Simulation summary

HSE predicts that the B–B complex (B(Si)–B(C)) in 4H-SiC (P6₃mc) has a binding energy of the complex (positive means attraction) for Fermi energy at the valence band edge of 1.67 eV, a binding energy of the complex (positive means attraction) for Fermi energy at mid-gap of -0.34 eV, a binding energy of the complex (positive means attraction) for Fermi energy at the conduction band edge of -0.51 eV and a binding energy of the complex (positive means attraction) for neutral defects of 1.76 eV.

HSE predicts that a (001) slab of Cs₄B₉S₉ (P1̄) (top layer Cs, then S, from the bulk band edges) has a conduction band minimum below the vacuum level of 0.43 eV.

HSE gives a (001) slab of IrSiTe (P2₁/c) (top layer Te, then Si, from the bulk band edges) a conduction band minimum below the vacuum level of 3.92 eV.

DD-RSH-CAM predicts that interstitial K (Kᵢ) in CdK₂O₂ (Pbcn) has an E(+/0) - E_VBM of 4.27 eV and an E_CBM - E(+/0) of 0.06 eV.